At the GGA-PBEsol level, MgTeSe4 (P2/c) shows a ΔEf of -0.25 eV atom⁻¹. At the rev-vdW-DF2 level, SnTl2STe2 (P3m1) shows a ΔEf of -0.32 eV atom⁻¹. At the r²SCAN level, In4Sb3Se (I-42m) shows a ΔEf of -0.25 eV atom⁻¹. At the PBEsol+D3(BJ) level, MgZn2SSe2 (I-4m2) (remark: doubtful: it includes the strain energy of another functional's geometry) shows a ΔEf of -0.85 eV atom⁻¹. At the PET-OMat-S (machine-learned potential) level, NiCoNbSi2 (I-4m2) shows a ΔEf of -0.56 eV atom⁻¹. According to PET-OMat-S (machine-learned potential), Ga4In3SbAs6 (Cm) has a ΔEf of -0.24 eV atom⁻¹. At the DFT-LDA level, Ba2Ag5LaSe5S (Cm) (remark: doubtful: it includes the strain energy of another functional's geometry) shows a ΔEf of -1.01 eV atom⁻¹. According to WC, MgCa5S6 (C2/m) (remark: doubtful: it includes the strain energy of another functional's geometry) has a ΔEf of -2.09 eV atom⁻¹. According to r²SCAN, PdB2O4 (C2/c) has a ΔEf of -1.82 eV atom⁻¹. According to mBEEF, ZnSr3RbPAs2 (Pmm2) has a ΔEf of -0.76 eV atom⁻¹. According to PET-OMat-S (machine-learned potential), Ti4LiCu (Cmmm) has a ΔEf of 0.02 eV atom⁻¹. According to DFT-LDA, MgAt2 (P42/nmc) has a ΔEf of -0.93 eV atom⁻¹. According to SevenNet-0 (machine-learned potential), BiPb2YO6 (C2/m) has a ΔEf of -1.67 eV atom⁻¹. According to r2SCAN+SOC, AuAgRhSc (Pmmm) has a ΔEf of -0.61 eV atom⁻¹. At the GGA-PBEsol level, Zn2AlFe9 (P-3m1) shows a ΔEf of -0.03 eV atom⁻¹. At the DFT-LDA level, Pt2Zn4AlSi (P-6m2) (remark: doubtful: it includes the strain energy of another functional's geometry) shows a ΔEf of -0.51 eV atom⁻¹.